First-principles data

formula  case  method  remark  result
hydroxyl-covered monoclinic HfO2(-111) with OH densities of 2.3 nm⁻² (terminal) and 2.3 nm⁻² (bridging)  surface Hf atom (bonded to 6 O, and to F of the adsorbate; 1.5 Å below the adsorbate-free surface's top heavy atom; one of 3 alike) beside the adsorbed product of the step O-H* + WF6 → O-WF5* + HF, coverage 0.76 per nm²  PBEsol ΔSCF on r2SCAN+rVV10 geometries  its lab check passed, but had no case like this; the product may have lower forms; less sure for a transition metal in a compound  XPS chemical shift of Hf 4f7/2 from the substrate component 0.28 eV
SiO2 (amorphous, dried, strained and exposed Si, free OH: 1.4/nm²)  Hf atom (in HfI4; bonded to 4 I, and to O of the surface) of reacted HfI4 (inserted into a surface Si-O bond), coverage 0.69 per nm²  PBEsol ΔSCF on r2SCAN+rVV10 geometries  not checked against measurements; one small patch, and a learned potential made the glass; the surface is metastable, as it has a lower form; other products may be lower; less sure for a transition metal in a compound  hafnium 4f7/2 core-electron binding energy shift (ΔCEBE) from Hf bonded to 4 I in gaseous HfI4 -0.60 eV